Q: What does PBEsol on HSE06 geometries give for Ga on As's site next to Si on As's site in zinc-blende GaAs (F-43m) (charge 0, spin 1/2, about C1 symmetry, nucleus: Ga with 1 Ga at 2.39 Å and 3 As at 2.43 to 2.49 Å, 2.39 Å from the atom with the most spin) (remark: sensitive to the k-mesh; rough, as it's sensitive to the k-mesh; the isotropic part lacks core polarization)?
A: The A_iso(⁶⁹Ga) is -37.7 MHz and the axial hyperfine coupling constant b of ⁶⁹Ga (with A∥ = a + 2b) is -0.56 MHz.

Q: What does LAK on r2SCAN geometries give for a Ga atom (bonded to 4 O; 3.40 Å from the defect) at interstitial H (charge -1; as a hydroxyl; nearest metals Ga at 2.5 Å, Ga at 2.6 Å, Ga at 2.9 Å, Ga at 3.2 Å and Ga at 3.2 Å) in amorphous Ga₂O₃ (remark: such values missed their lab check; a learned potential made the glass; it may ionize in a larger cell; metals trap two of the electrons)?
A: The ⁷¹Ga quadrupolar coupling constant C_Q is -17.5 MHz.